DFT results

Within PBEsol, AgSn [No. 10] is found to have a formation energy of 0.05 eV atom⁻¹.
Cd$_{3}$Mg$_{2}$Se$_{2}$Te$_{3}$ [No. 160] was studied in r2SCAN+D3(BJ), where its formation energy equals -0.81 eV atom⁻¹.
Within LDA, Ca$_{3}$Sr$_{3}$As$_{4}$P$_{2}$ [No. 189] (remark: doubtful: it includes the strain energy of another functional's geometry) is found to have a formation energy of -1.19 eV atom⁻¹.
Within r2SCAN, FeCo$_{5}$Te$_{6}$ [No. 148] is found to have a formation energy of 0.12 eV atom⁻¹.
In$_{3}$AlN$_{2}$SbP [No. 8] was studied in PBEsol, where its formation energy equals 0.01 eV atom⁻¹.
MnGeF$_{6}$ [No. 2] was studied in PBEsol, where its formation energy equals -2.41 eV atom⁻¹.
TiMoSi2 [Pmm2] was studied in PET-MAD-S 1.6 (machine-learned potential), where its formation energy equals -0.35 eV atom⁻¹.
CsRb2KI4 [Cmmm] was studied in PET-MAD-S 1.6 (machine-learned potential), where its formation energy equals -1.86 eV atom⁻¹.
Hf$_{2}$PtSe$_{3}$Te$_{3}$ [No. 8] was studied in LDA (remark: doubtful: it includes the strain energy of another functional's geometry), where its formation energy equals -0.79 eV atom⁻¹.
Ge2BiSbSe5 [Cm] was studied in r2SCAN, where its formation energy equals -0.23 eV atom⁻¹.
Li2MgGeSe3S [P1] was studied in LDA, where its formation energy equals -0.95 eV atom⁻¹.
Ag$_{4}$CaBi$_{2}$ [No. 166] was studied in PET-OMat-S (machine-learned potential), where its formation energy equals -0.18 eV atom⁻¹.
LuHgOS [Cmme] was studied in PBEsol, where its formation energy equals -1.74 eV atom⁻¹.
Within SG4, V$_{2}$TiMoSi$_{4}$ [No. 6] (remark: doubtful: it includes the strain energy of another functional's geometry) is found to have a formation energy of -0.58 eV atom⁻¹.
PdAu$_{2}$In [No. 123] was studied in HSE06 (remark: doubtful: it includes the strain energy of another functional's geometry), where its formation energy equals -0.37 eV atom⁻¹.
Within GAM, Zn$_{2}$SnO$_{4}$ [No. 121] (remark: doubtful: it includes the strain energy of another functional's geometry) is found to have a formation energy of -1.24 eV atom⁻¹.
MgCd3Se4 [P-43m] was studied in LDA (remark: doubtful: it includes the strain energy of another functional's geometry), where its formation energy equals -0.69 eV atom⁻¹.
ZrNbSiC [No. 186] was studied in MACE-MPA-0 (machine-learned potential), where its formation energy equals -0.66 eV atom⁻¹.
Ti$_{3}$WNi$_{2}$ [No. 123] was studied in vdW-DF-cx (remark: doubtful: it includes the strain energy of another functional's geometry), where its formation energy equals -0.26 eV atom⁻¹.
BaNiF6 [R-3] was studied in RPA@r2SCAN (remark: doubtful: it includes the strain energy of another functional's geometry), where its formation energy equals -2.53 eV atom⁻¹.
Within optB88-vdW, PdSnSb2 [Cmmm] is found to have a formation energy of -0.15 eV atom⁻¹.
Within PBEsol, TiV5Sb2 [P-4m2] is found to have a formation energy of -0.27 eV atom⁻¹.
Within optPBE-vdW, Na2HPS4 [Cm] is found to have a formation energy of -0.75 eV atom⁻¹.
orthorhombic CdSrO2 [Pnma, orthorhombic] was studied in r2SCAN+D4, where its formation energy equals -2.16 eV atom⁻¹.